Calculated properties

At the MACE-MPA-0 (machine-learned potential) level, Al2O6SnZn (R3) shows a G_Hill of 85.13 GPa, a VRH-averaged elastic modulus E of 221.2 GPa, an elastic stiffness constant C11 of 341.0 GPa, an elastic stiffness constant C12 of 151.6 GPa, an elastic stiffness constant C13 of 95.40 GPa and an elastic stiffness constant C33 of 298.0 GPa.

At the HSE06+D3 level, Ga3InSe2Te2 (Cm) (-1% [010] uniaxial strain) shows a unit-cell parameter a of 17.29 Å, a cell parameter along the b axis of 3.939 Å, a c of 6.913 Å, a ρ of 5.255 g/cm^3, an avg. NN distance rNN of 2.543 Å and a minimum first-shell coordination distance d_min of Ga of 2.479 Å.

According to PET-OMat-S (machine-learned potential), zirconium monosulfide (ZrS) (P63/mmc) has an E_form of -1.61 eV per atom.

According to rev-vdW-DF2, InSbTe3 (Cm) has a volume of 32.3 Å³ per atom.

At the AM05 level, BiGa3Te2 (I4/mmm) shows an E_form of -0.11 eV per atom.

At the DFT-HSE06 level, AgLa2Pb (Fm-3m) shows a calculated band gap Eg of 0.00 eV.

At the HISS level, Mn2SeTe (P3m1) (remark: not the ground state) shows a G_Hill of 14.53 GPa, a VRH-averaged elastic modulus E of 39.52 GPa, an elastic stiffness constant C11 of 67.71 GPa, an elastic stiffness constant C12 of 38.83 GPa, an elastic stiffness constant C13 of 34.60 GPa and an elastic stiffness constant C33 of 72.70 GPa.

At the MGGAC level, BiBr6InRb2 (Fm-3m) (in the unit cell of Rb2InBiI6) shows an optical absorption threshold at 10 per micron of 2.952 eV, a reflectivity at 589 nm of 12.07 %, a RI at 589 nm of 2.064, an imaginary refractive index (589 nm) of 0.001, a RI at 193 nm of 0.902 and an imaginary refractive index (193 nm) of 0.456.

According to DFT-HSE06, BaIr (Cmcm) has an electronic DOS in a window of about ±0.2 eV centered on the Fermi energy of 0.366 states/eV per atom.

According to HSE06+D3(BJ), Ga4Te2SeS (R3m) has a bulk modulus B of 36 GPa.

According to DFT (LDA), Ga5Al3Se5S3 (P3m1) has a directionally averaged hole effective mass (harmonic mean) of 0.442 m_e.

According to MACE-MPA-0 (machine-learned potential), Mg2O7Zn5 (Imm2) (ordered Imm2 structure with 29% unlike-atom pairs) has a G_Hill of 43.66 GPa, a VRH-averaged elastic modulus E of 117.5 GPa, a Poisson's ratio νH in the Hill approximation of 0.345, a longitudinal sound speed in the polycrystalline material of 6.279 km/s, a speed of sound (shear waves, polycrystal) of 3.055 km/s and a Debye characteristic temperature from elastic data of 442.0 K.

According to DFT-HSE06, CaAu4As2 (R-3m) (remark: doubtful: it includes the strain energy of another functional's geometry) has an E_form of -0.31 eV per atom.

At the MACE-MPA-0 (machine-learned potential) level, Ni3GeSe4 (Pc) shows a volume of 19.8 Å³ per atom.

At the DFT-PBEsol level, InLa4Zn2 (R-3m) shows a bulk modulus B of 41 GPa.

At the DFT-PBEsol level, CdGa2N2O4Zn3 (P1) (-0.75% [100] uniaxial strain) shows a strain-induced change in total energy of 0.457 meV/atom and an applied uniaxial stress (σ > 0 for tension) of -1.454 GPa.

At the rev-vdW-DF2 level, Ta4MoSSe9 (R3m) (+1.2% biaxial strain in the (0001) plane) shows an electronic DOS in a window of about ±0.4 eV centered on the Fermi energy of 0.544 states/eV per atom.

At the DFT-PBEsol level, Co4HfSi4V3 (Pm) shows an electronic DOS in a window of about ±0.4 eV centered on the Fermi energy of 0.776 states/eV per atom.

At the r2SCAN+D3(BJ) level, Bi6S2Te7 (C2/m) shows a minimum first-shell coordination distance d_min of Bi of 2.726 Å and a distance from bismuth to the furthest atom in its first coordination sphere of 3.273 Å.

At the DFT-PBEsol level, C4Ge2Pb3Ta3 (Pmm2) shows a ρ of 9.620 g/cm^3, an avg. NN distance rNN of 2.259 Å, a unit-cell parameter a of 3.549 Å, a cell parameter along the b axis of 3.653 Å, a c of 18.08 Å and a mean distance between the Ta site and its first-shell neighbors of 2.250 Å.

According to SevenNet-l3i5 (machine-learned potential), Mg2GeO4 (I-42d) has a bulk modulus B of 94 GPa. Experiment gives Mg2GeO4 (olivine, Pnma) a bulk modulus of 120 GPa (single crystal, 298 K, adiabatic).

According to GLLB-SC, cubic monocalcium silicate perovskite (under 3 GPa) (remark: doubtful) has a directionally averaged hole effective mass (harmonic mean) of 0.906 m_e.

At the DFT-HSE06 level, tungsten(IV) oxide (WO2) (Pbcn) shows an electronic DOS in a window of about ±0.4 eV centered on the Fermi energy of 0.118 states/eV per atom.

At the DFT-r2SCAN level, BaAl4O7 (C2/c) shows an E_form of -3.37 eV per atom.

At the DFT-PBEsol level, Ba2InP2 (Cmc21) (+0.5% (001) biaxial strain) shows a calculated band gap Eg of 0.00 eV.

According to DFT-r2SCAN, AuCu4In3 (P3m1) has a ρ of 9.578 g/cm^3, an avg. NN distance rNN of 2.637 Å, a unit-cell parameter a of 3.077 Å, a c of 16.82 Å and a mean distance between the gold site and the 12 closest atoms of 2.862 Å.

According to DD-RSH-CAM, Na5NpO6 (C2/m) (+0.75% (100) biaxial strain) has a calculated smallest direct gap of 5.639 eV.

According to DFT-r2SCAN, Hg2Mg2S3Te (R3m) has a volume of 26.9 Å³ per atom.

At the DFT-r2SCAN level, BeMg2SeTe2 (Imm2) (+2.4% (010) biaxial strain) shows a calculated smallest direct gap of 2.359 eV.

At the TM level, Al4GaN2P3 (I-4m2) (uniaxially strained by +1% along [001], zero transverse strain) shows a calculated band gap Eg of 0.00 eV.

According to optB88-vdW, Na2Li2IrO4 (C2/m) has a magnetic moment of 0.09 Bohr magnetons per atom.

According to optPBE-vdW, O8SbTi3Zn2 (R-3m) has an E_form of -2.30 eV per atom.